DFT results

Compound & Case & Theory & Remark & Initial-state O 1s binding-energy shift (relative to its element's mean in the defect-free film) [eV] \\
\hline
a-InGaZnO$_{4}$ at a low density of 4.75 g/cm³ & O atom (neighbours Ga at 1.87 Å (which has 4 O), Ga at 1.88 Å (4 O), Zn at 1.91 Å (4 O)), defect-free, quenched sample 5 & r2SCAN meta-GGA & not checked against measurements; a learned potential made the glass & 0.73 \\